NiC2N2SeS [Cm, No. 8], uud spin arrangement / HSE06 (remark: doubtful) / energy relative to the FM-initialized state 12.55 meV per Ni atom
InNi4BaO7 [F-43m, No. 216], UUDD spin arrangement / LDA (remark: doubtful) / energy relative to the FM-initialized state 30.29 meV per Ni atom
nickel oxide [I4/mmm, No. 139], 120° magnetic spiral / LDA (remark: doubtful) / energy relative to the FM-initialized state -71.71 meV per Ni atom
NiAgF4 [P2_1/c, No. 14], UUDD spin arrangement / PBEsol+U (remark: doubtful) / energy relative to the FM-initialized state 11.15 meV per Ni atom
CuNiO2 [C2/m], spins 120° spiral / HSE06 (remark: doubtful) / energy relative to the FM-initialized state 43.06 meV per Ni atom